Simulation summary

Formula  Case  Theory  Work function at a coverage of 6.5 per nm² [eV]  Adsorbate Bader charge, averaged over the adlayer, at 6.5 adsorbates/nm² [e]  Work function at a coverage of 7.6 per nm² [eV]  Adsorbate Bader charge, averaged over the adlayer, at 7.6 adsorbates/nm² [e]  Work function at a coverage of 8.6 per nm² [eV]  Adsorbate Bader charge, averaged over the adlayer, at 8.6 adsorbates/nm² [e]
an adlayer of Al(CH3) on Ru(10-11)  0.93 nm² cell  rev-vdW-DF2  4.88  1.12  4.80  1.12  4.83  1.13